DFT results

When trigonal BiInIrO6 in P-31c is calculated with DFT-r2SCAN, the 6s-projected local density of states at the Fermi level per eV per bismuth atom is 0.017, the 6p-projected local density of states at the Fermi level per eV per bismuth atom is 0.009, the 5s-projected local density of states at the Fermi level per eV per indium atom is 0.003, the 5p-projected local density of states at the Fermi level per eV per indium atom is 0.004, the 5d-projected local density of states at the Fermi level per eV per iridium atom is 0.13 and the 2p-projected local density of states at the Fermi level per eV per oxygen atom is 0.032.

When monoclinic FeCo8Ir2 in C2/m is calculated with DFT-r2SCAN, the 3d-projected local density of states at the Fermi level per eV per iron atom is 0.47, the 3d-projected local density of states at the Fermi level per eV per cobalt atom is 0.71 and the 5d-projected local density of states at the Fermi level per eV per iridium atom is 0.68.

We ran DFT-r2SCAN on orthorhombic ordered Ba0.5Sr0.5Pd in Pmc21 and found that its 5d-projected local density of states at the Fermi level per eV per barium atom is 0.18, its 4d-projected local density of states at the Fermi level per eV per strontium atom is 0.12 and its 4d-projected local density of states at the Fermi level per eV per palladium atom is 0.065.

When tetragonal Co2ZnIn5 in P42/m is calculated with DFT-r2SCAN, the 3d-projected local density of states at the Fermi level per eV per cobalt atom is 0.15, the 3d-projected local density of states at the Fermi level per eV per zinc atom is 0.002, the 5s-projected local density of states at the Fermi level per eV per indium atom is 0.015 and the 5p-projected local density of states at the Fermi level per eV per indium atom is 0.070.

We ran DFT-r2SCAN on trigonal Ta3VGe2C2 in P3m1 and found that its 5d-projected local density of states at the Fermi level per eV per tantalum atom is 0.42, its 3d-projected local density of states at the Fermi level per eV per vanadium atom is 0.81, its 4s-projected local density of states at the Fermi level per eV per germanium atom is 0.028, its 4p-projected local density of states at the Fermi level per eV per germanium atom is 0.22 and its 2p-projected local density of states at the Fermi level per eV per carbon atom is 0.085.

When monoclinic Y6GaP2Se3 in C2/m is calculated with DFT-r2SCAN, the 4d-projected local density of states at the Fermi level per eV per yttrium atom is 0.41, the 4s-projected local density of states at the Fermi level per eV per gallium atom is 0.003, the 4p-projected local density of states at the Fermi level per eV per gallium atom is 0.35, the 3p-projected local density of states at the Fermi level per eV per phosphorus atom is 0.054 and the 4p-projected local density of states at the Fermi level per eV per selenium atom is 0.056.

We ran DFT-r2SCAN on orthorhombic Hf3PdN in Cmcm and found that its 5d-projected local density of states at the Fermi level per eV per hafnium atom is 0.56, its 4d-projected local density of states at the Fermi level per eV per palladium atom is 0.19 and its 2p-projected local density of states at the Fermi level per eV per nitrogen atom is 0.054.

When orthorhombic LiBa2Ag4Al5 in Amm2 is calculated with DFT-r2SCAN, the 5d-projected local density of states at the Fermi level per eV per barium atom is 0.73, the 4d-projected local density of states at the Fermi level per eV per silver atom is 0.050 and the 3p-projected local density of states at the Fermi level per eV per aluminum atom is 0.40.